Within r2SCAN+SOC, YMgGa (P6_3mc) (at 4 GPa) is found to have a density of states within about 0.2 eV of the Fermi level of 0.302 states/eV per atom.
infinite-layer SrCuO2 (P4/mmm) was studied in PBEsol+D3(BJ), where its density of states within about 0.2 eV of the Fermi level equals 0.179 states/eV per atom and its mean Fermi velocity equals 6.698 10⁵ m/s.
Within OFR2, BaPdZn2 (R-3m) (using the BaCuZn2 cell parameters) is found to have a density of states within about 0.2 eV of the Fermi level of 0.646 states/eV per atom and a mean Fermi velocity of 4.646 10⁵ m/s.
Within HSE06, TaIrNi (Imm2) is found to have a density of states within about 0.2 eV of the Fermi level of 0.240 states/eV per atom and a mean Fermi velocity of 5.335 10⁵ m/s.
BaSr2Y (P4/mmm) was studied in HSE06, where its density of states within about 0.2 eV of the Fermi level equals 0.990 states/eV per atom and its mean Fermi velocity equals 1.918 10⁵ m/s.
Mg3TaPd4 (P4/mmm) was studied in BLYP, where its density of states within about 0.2 eV of the Fermi level equals 0.428 states/eV per atom.
MgRh2In (Fm-3m) was studied in r2SCAN+rVV10, where its density of states within about 0.2 eV of the Fermi level equals 0.316 states/eV per atom, its mean Fermi velocity equals 7.322 10⁵ m/s, its Drude plasma energy (mean over directions) equals 5.636 eV and its resistivity times mean free path, ρλ (mean over directions) equals 12.48 10⁻¹⁶ Ω m².
Within r²SCAN, LaCd2SnGe (I4mm) is found to have a density of states within about 0.2 eV of the Fermi level of 0.340 states/eV per atom, a Drude plasma energy (mean over directions) of 4.694 eV, a Drude plasma energy (in the basal plane) of 4.004 eV, a Drude plasma energy (along c) of 5.833 eV, a resistivity times mean free path, ρλ (mean over directions) of 18.53 10⁻¹⁶ Ω m² and a resistivity times mean free path, ρλ (in the basal plane) of 22.87 10⁻¹⁶ Ω m².
Within PBEsol, CaNiAu (Imma) is found to have a density of states within about 0.2 eV of the Fermi level of 0.431 states/eV per atom, a shear modulus (Hill average) of 44.26 GPa, a Young's modulus (Hill average) of 116.2 GPa, a Drude plasma energy (mean over directions) of 3.148 eV, a resistivity times mean free path, ρλ (mean over directions) of 22.87 10⁻¹⁶ Ω m² and a Poisson's ratio (Hill average) of 0.313.
SmGaSe2 (Pm) was studied in PBEsol+SOC, where its density of states within about 0.2 eV of the Fermi level equals 2.246 states/eV per atom, its largest spin moment on one atom equals 5.267 μB and its largest orbital moment on one atom, in size equals 2.014 μB.
Within r2SCAN+D3(BJ), InSe (I4/mmm) is found to have a density of states within about 0.2 eV of the Fermi level of 0.058 states/eV per atom and an energy relative to the R3m structure of 45.99 meV/atom.
Within rVV10, CdSn3O4 (Amm2) (+1% (001) biaxial strain) is found to have a density of states within about 0.2 eV of the Fermi level of 0.038 states/eV per atom, an energy relative to the unstrained cell of 1.312 meV/atom and a mean in-plane stress, positive in tension of 1.135 GPa.
Within AM05, TaP (Pnma) is found to have a density of states within about 0.2 eV of the Fermi level of 0.302 states/eV per atom.
Within PBEsol+SOC, BaCoCu2O4 (P4/mmm) is found to have a density of states within about 0.2 eV of the Fermi level of 0.723 states/eV per atom, a largest spin moment on one atom of 1.365 μB and a largest orbital moment on one atom, in size of 0.145 μB.
Within SCAN, δ-AuSn is found to have a density of states within about 0.2 eV of the Fermi level of 0.309 states/eV per atom and a mean Fermi velocity of 11.69 10⁵ m/s.
Within optB86b-vdW, MnPd2Pb (Fm-3m) is found to have a density of states within about 0.2 eV of the Fermi level of 0.520 states/eV per atom, a mean Fermi velocity of 5.896 10⁵ m/s, a spin polarisation near the Fermi level of -9.24 % and a largest spin moment on one atom of 3.905 μB.
AuCu2Zn (Pmmm) was studied in optB88-vdW (remark: doubtful: the average over energy may be far from the value at the Fermi level itself, and can even change the other way), where its density of states within about 0.2 eV of the Fermi level equals 0.288 states/eV per atom.
Ta2V3Ni (R-3m) was studied in HSE06, where its density of states within about 0.2 eV of the Fermi level equals 0.879 states/eV per atom.
HgO (R3m) (using the CdO cell parameters) was studied in PBEsol, where its density of states within about 0.2 eV of the Fermi level equals 0.114 states/eV per atom.
Within vdW-DF3-opt1, HfZrN2 (P63/mmc) is found to have a density of states within about 0.2 eV of the Fermi level of 0.096 states/eV per atom.
BaN2 (I4/mmm) (using the SrN2 cell parameters) was studied in MS-B86bl, where its density of states within about 0.2 eV of the Fermi level equals 0.494 states/eV per atom and its mean Fermi velocity equals 6.094 10⁵ m/s.
Ti2MoRu (Fm-3m) was studied in r2SCAN+rVV10+SOC, where its density of states within about 0.2 eV of the Fermi level equals 0.920 states/eV per atom and its mean Fermi velocity equals 4.872 10⁵ m/s.
Within HISS+SOC, W3N2 (R-3c) is found to have a density of states within about 0.2 eV of the Fermi level of 0.294 states/eV per atom.
B19 WIr (Pmma) (+1.5% biaxial strain in the (100) plane, other dimensions held) was studied in HSE06, where its density of states within about 0.2 eV of the Fermi level equals 0.505 states/eV per atom, its mean Fermi velocity equals 6.215 10⁵ m/s, its energy relative to the unstrained cell equals 17.32 meV/atom and its mean in-plane stress, positive in tension equals 11.92 GPa.
AuCd2Ga (R3m) was studied in MS-PBEl, where its density of states within about 0.2 eV of the Fermi level equals 0.333 states/eV per atom and its mean Fermi velocity equals 10.84 10⁵ m/s.
Mg2Hf3Cu (P4/mmm) was studied in PBEsol, where its density of states within about 0.2 eV of the Fermi level equals 1.067 states/eV per atom, its elastic constant C11 equals 94.34 GPa, its elastic constant C12 equals 94.10 GPa, its elastic constant C13 equals 69.30 GPa, its elastic constant C33 equals 109.0 GPa and its elastic constant C44 equals 59.49 GPa.
La2Rh (R-3m) (-2.4% biaxial strain in the (0001) plane) was studied in PBEsol, where its density of states within about 0.2 eV of the Fermi level equals 1.100 states/eV per atom, its mean Fermi velocity equals 3.454 10⁵ m/s, its energy relative to the unstrained cell equals 3.951 meV/atom and its mean in-plane stress, positive in tension equals -0.819 GPa.
Within HISS, Ru2RhNiAl4 (Pmm2) (-3% uniaxial strain along [100]) is found to have a density of states within about 0.2 eV of the Fermi level of 0.140 states/eV per atom, an energy relative to the unstrained cell of 12.75 meV/atom and a uniaxial stress, positive in tension of -10.68 GPa.
CuAgZn2 (Fm-3m) was studied in WC, where its density of states within about 0.2 eV of the Fermi level equals 0.242 states/eV per atom and its mean Fermi velocity equals 13.96 10⁵ m/s.
Within rev-vdW-DF2+SOC, TaCo (Pm-3m) (using the VCo cell parameters) is found to have a density of states within about 0.2 eV of the Fermi level of 1.318 states/eV per atom and a largest spin moment on one atom of 0.000 μB.
TiRu2IrAl2 (Cmmm) was studied in HSE06, where its density of states within about 0.2 eV of the Fermi level equals 0.218 states/eV per atom, its shear modulus (Hill average) equals 136.3 GPa, its Young's modulus (Hill average) equals 344.4 GPa, its Poisson's ratio (Hill average) equals 0.264, its longitudinal speed of sound in a polycrystal equals 6.474 km/s and its transverse speed of sound in a polycrystal equals 3.668 km/s.
InGa3P2Sb2 (P3m1) (+3% (0001) biaxial strain) was studied in r2SCAN+SOC, where its density of states within about 0.2 eV of the Fermi level equals 0.030 states/eV per atom, its energy relative to the unstrained cell equals 19.48 meV/atom and its mean in-plane stress, positive in tension equals 3.808 GPa.